Computed values

Compound  Symmetry  System  Theory  Remark  Result  measured
AlAuPd₄  C2/m, No. 12  neutral hydrogen interstitial, 36-atom supercell  r2SCAN-L  -  density of states within about 0.4 eV of the Fermi energy 0.488 states/eV per atom  -
GaGeSb  P-3m1  -  DFT-r2SCAN  -  density of states within about 0.4 eV of the Fermi energy 0.069 states/eV per atom  -
alpha-tantalum  -  -  DFT-r2SCAN  -  density of states within about 0.4 eV of the Fermi energy 1.284 states/eV per atom; G_H 63.34 GPa; E_Hill 172.0 GPa; elastic stiffness c11 268.5 GPa; elastic stiffness c12 167.7 GPa; elastic stiffness c44 73.78 GPa  shear modulus 69.2 GPa (bcc, polycrystal, 298 K), Young's modulus 190 GPa (wire, 0.08 mm diameter), C11 260.23 GPa (cubic, single crystal, 298 K), C12 161 GPa (single crystal, 300 K), C44 81.8 GPa (bcc, single crystal, 300 K, adiabatic)
BaAgSi  Immm  neutral Ba vacancy, 24-atom cell  HSE03  -  density of states within about 0.4 eV of the Fermi energy 0.516 states/eV per atom  -
2H-niobium diselenide  -  gallium substituting for niobium, substitution level 1/8  DFT-PBEsol  -  density of states within about 0.4 eV of the Fermi energy 0.519 states/eV per atom  -
AlInBSb₃  Imm2, No. 44  neutral antimony antisite on the aluminum site, 30-atom supercell  HISS  -  density of states within about 0.4 eV of the Fermi energy 0.187 states/eV per atom  -
Zr₃N₂S  P6₃/mmc, No. 194  neutral vacant sulfur site, 48-atom supercell  DFT-PBEsol  -  density of states within about 0.4 eV of the Fermi energy 0.355 states/eV per atom  -
CuSn2SeS3  R-3m  -  DFT-PBEsol  -  density of states within about 0.4 eV of the Fermi energy 0.358 states/eV per atom  -
Sn₃Pd₄SrBa₂  P-4m2, No. 115  neutral palladium antisite on the tin site (4-fold site), 30-atom supercell  DFT-HSE06  -  density of states within about 0.4 eV of the Fermi energy 0.446 states/eV per atom  -
PdZr₂Si₂  P4/mbm, No. 127  neutral palladium antisite on the zirconium site, 40-atom supercell  MS0  doubtful: the average over energy may be far from the value at the Fermi level itself, and can even change the other way  density of states within about 0.4 eV of the Fermi energy 0.401 states/eV per atom  -
Sn₂InAg₃  Cmcm, No. 63  -  DFT-HSE06  -  density of states within about 0.4 eV of the Fermi energy 0.291 states/eV per atom  -
ZnMoNb₂  P4/mmm, No. 123  -  r2SCAN+SOC  -  density of states within about 0.4 eV of the Fermi energy 0.533 states/eV per atom  -